Compound	Symmetry	System	Method	Remark	Result
Cu3AsS4	P-43m	germanium atom occupying a sulfur lattice site, sublattice concentration 1/16	r2SCAN	-	unit-cell edge length a 5.286 Å; average distance from the dopant site to its 4 nearest neighbors 2.461 Å; relative change in mean atomic volume 1.423 %
IrAg2Zn8	Immm	-	r2SCAN	-	unit-cell edge length a 4.196 Å; cell length b 6.787 Å; c-axis lattice parameter 11.50 Å; ρ_calc 9.443 g/cm^3; average distance from each atom to its closest neighbor 2.584 Å; smallest interatomic separation 2.555 Å
Sr5O4	I4/m	tungsten atom occupying a strontium lattice site (5-fold site), sublattice concentration 1/20	r2SCAN	-	unit-cell edge length a 8.320 Å; c-axis lattice parameter 5.139 Å; average distance from the dopant site to its 5 nearest neighbors 2.416 Å; relative change in mean atomic volume -1.995 %
Fe2B	I4/mcm	Ga substituting for B, 6.25% Ga	PBEsol	-	unit-cell edge length a 5.031 Å; c-axis lattice parameter 4.195 Å; average distance from the dopant site to its 10 nearest neighbors 2.271 Å; relative change in mean atomic volume 2.813 %
Ge3Si2	I4_1/amd	-	r2SCAN	-	unit-cell edge length a 3.943 Å; c-axis lattice parameter 27.81 Å
Li2BiSbTe4	P2/m	-	r2SCAN	-	unit-cell edge length a 7.540 Å; cell length b 4.364 Å; c-axis lattice parameter 7.557 Å
ZrSn3S6Se2	P3m1	antimony atom occupying a selenium lattice site (next to 3 Zr), sublattice concentration 1/6	r²SCAN+D3(BJ)	-	unit-cell edge length a 3.691 Å; c-axis lattice parameter 24.34 Å; average distance from the dopant site to its 3 nearest neighbors 2.960 Å; relative change in mean atomic volume 0.611 %
MgO2	Pa-3	Pt substituting for Mg, 6.25% Pt	r2SCAN	doubtful: the cell's symmetry or starting geometry may have kept it from a lower structure	unit-cell edge length a 4.862 Å; average distance from the dopant site to its 6 nearest neighbors 2.217 Å; relative change in mean atomic volume 1.763 %
Hf3PtSe8	C2/m	-	HSE06+D3	-	unit-cell edge length a 14.20 Å; cell length b 3.728 Å; c-axis lattice parameter 12.56 Å; ρ_calc 7.605 g/cm^3; average distance from each atom to its closest neighbor 2.601 Å; lattice parameter β (conventional cell) 116.5 °
Hg5Zn2Se7	P1	-	r2SCAN	-	unit-cell edge length a 6.060 Å; cell length b 7.363 Å; c-axis lattice parameter 9.525 Å
FeGa	R-3m	Ru substituting for Fe (site 1 of 3), 1 in 13	r2SCAN	-	unit-cell edge length a 12.52 Å; c-axis lattice parameter 7.772 Å; average distance from the dopant site to its 12 nearest neighbors 2.590 Å; relative change in mean atomic volume 1.908 %
YPt2Ni3	P6/mmm	-	PBEsol	-	unit-cell edge length a 5.014 Å; c-axis lattice parameter 4.131 Å